Computed values

When tetragonal RhCaAsF [P4/nmm] is calculated with SOGGA, the density of states within about 0.2 eV of the Fermi level is 0.498 states/eV per atom.
When orthorhombic ordered CdPtSi0.5Ge0.5 [Pmc2_1] is calculated with OFR2 (remark: doubtful: it includes the strain energy of another functional's geometry), the energy of mixing from CdPtSi and CdPtGe in the Pnma structure is -0.847 meV/atom.
When the (010) monoclinic ZrIn2Te3 surface [C2/m] (slab thickness = 6.4 Å) is calculated with HSE06, the electron affinity is 4.18 eV.
When tetragonal ordered TiMnCoGa0.5Al0.5 [P-4m2] is calculated with r²SCAN+rVV10 (remark: doubtful), the density of states within about 0.4 eV of the Fermi level is 0.796 states/eV per atom, the spin polarisation near the Fermi level is -34.32 % and the largest spin moment on one atom is 3.551 μB.
We ran PBEsol on orthorhombic NiRu3W4 [Fmmm] and found that its volume is 14.2 Å³ per atom.
When rhombohedral Hf3S3Se2Te [R3] is calculated with rVV10, the electron effective mass is 0.56 electron masses.
When the (110) cubic InCuPdTi surface [F-43m] (slab thickness = 6.7 Å) is calculated with r²SCAN, the mean distance to the nearest neighbour is 2.667 Å, the distance between the film's outermost nuclei is 4.864 Å and the shortest distance between two atoms is 2.637 Å.
When the neutral point defect Ir(i) in cubic In2Ir [Fm-3m] (calculated in a cell of 24 atoms) is calculated with HSE06, the density of states within about 0.4 eV of the Fermi level is 0.341 states/eV per atom.
We ran GW (G0W0 from PBEsol) on monoclinic Sn2PbK2Se4 [C2/m] and found that its calculated band gap is 1.18 eV.
We ran MACE-MPA-0 (machine-learned potential) on the (100) orthorhombic CaO3 surface [Aea2] (slab thickness = 11.3 Å) and found that its surface energy is 0.49 J/m².
When trigonal In3AgAu2Ca3 [P31m] is calculated with OFR2, the density of states within about 0.4 eV of the Fermi level is 0.516 states/eV per atom.
When the neutral point defect V(La) in hexagonal CoLa [P6_3/mmc] (calculated in a cell of 32 atoms) is calculated with PBEsol (remark: doubtful), the net spin moment of the cell is 7.337 μB.
We ran PBEsol on the (110) tetragonal Pd2LaGeSb surface [P4/nmm] (slab thickness = 8.9 Å) and found that its calculated band gap is 0.00 eV.
When the neutral point defect Sb(i) in trigonal PtLaSbO6 [P312] (54-atom supercell, referenced to the pure elements) is calculated with PBEsol, the formation energy is 2.50 eV.
When the (001) surface of VMo2 [C2/m] (8.7 Å film) is calculated with PET-MAD-S 1.6 (machine-learned potential), the surface energy is 3.01 J/m².
We ran TM on orthorhombic Al6RhNi2Co2Ru [Pmm2] and found that its density of states within about 0.4 eV of the Fermi level is 0.355 states/eV per atom, its spin polarisation near the Fermi level is 8.39 % and its largest spin moment on one atom is 0.746 μB.
We ran HISS on a freestanding sheet of triclinic VNICl3 [P-1] (1L nanosheet) and found that its calculated smallest direct gap is 3.196 eV.
We ran MS1 on the (11-20) trigonal SnPb2STe2 surface [P3m1] (slab thickness = 4.4 Å) and found that its ionization energy is 4.84 eV.
When Cd3Hg2SeS4 [Imm2] is calculated with HSE06, the volume is 26.4 Å³ per atom.
We ran TM on the (100) surface of NbIr [Pmma] (13.7 Å film) (remark: doubtful: it includes the strain energy of another functional's geometry) and found that its surface energy is 2.70 J/m².
We ran PET-OMAD-S (machine-learned potential) on the point defect K(Sr) in rhombohedral ZnPdMgSr [R3m] (1-in-13 replacement) and found that its substitution energy is 1.12 eV.
When rhombohedral SnSbSe3 [R-3] is calculated with r²SCAN0 (remark: doubtful: the run may have ended in a false, metastable or unconverged electronic or spin state), the calculated band gap is 0.23 eV.
When a freestanding sheet of orthorhombic GdSI [Pmmn] (2 monolayers) is calculated with r²SCAN+D3(BJ), the electron affinity is 4.28 eV.
When the (110) surface of Ga2SiS [I-42d] (9.8 Å film) is calculated with BEEF-vdW, the ionization energy is 5.41 eV.
When Sc substituting for As in Ag3AsO4 [P-43n] (1 in 4) is calculated with HSE06, the density of states within about 0.4 eV of the Fermi level is 0.337 states/eV per atom.
We ran PBEsol on the (010) orthorhombic Au2RhNb2 surface [Immm] (slab thickness = 8.0 Å) and found that its calculated band gap is 0.00 eV.
We ran BLYP on Au substituting for Ni in Ir2CoNiAl4 [P4/mmm] (1 in 4) (remark: doubtful: it includes the strain energy of another functional's geometry) and found that its substitution energy is 1.06 eV.
We ran TASK on the point defect Br(O) (3-fold site) in β-boron oxide (1-in-18 replacement) and found that its net spin moment of the cell is 0.998 μB and its largest spin moment on one atom is 0.298 μB.
We ran r²SCAN on the neutral point defect Fe(S) in trigonal FeRbS2O8 [P-3] (calculated in a cell of 36 atoms) (remark: not the ground state) and found that its mean outward shift of the defect site's first shell of neighbours is 0.161 Å and its largest shift of a host atom is 0.232 Å.
We ran r²SCAN on a neutral Ti-on-Ta antisite in HfTi2TaN4 [Pmm2] (32-atom cell, from the pure elements) and found that its formation energy is -1.14 eV.
We ran r²SCAN on the (10-10) rhombohedral Ni3Ba surface [R-3m] (slab thickness = 11.7 Å) and found that its surface energy is 1.44 J/m².
We ran MS1 on the point defect H(O) (site 3 of 6) in δ′-strontium metasilicate (1-in-24 replacement) (remark: doubtful: it includes the strain energy of another functional's geometry) and found that its substitution energy is 6.61 eV.